DFT-r2SCAN gives ordered BaSr0.5Ca0.5BiBr [#160] a mean electronic relative permittivity of 5.521, a long-wavelength refractive index (mean over directions) of 2.350 and a birefringence (extraordinary less ordinary index) of -0.151.

DFT-PBEsol predicts that La2Ti2GeO9 [C2/m] has a mean electronic relative permittivity of 5.114 and a long-wavelength refractive index (mean over directions) of 2.261.

DFT-r2SCAN gives aluminium(II) oxide [#71] a mean electronic relative permittivity of 4.225 and a long-wavelength refractive index (mean over directions) of 2.055.

r2SCAN+D3(BJ)-ATM predicts that ilmenite-type sodium metaniobate has a mean electronic relative permittivity of 3.765, a long-wavelength refractive index (mean over directions) of 1.940 and a birefringence (extraordinary less ordinary index) of -0.385.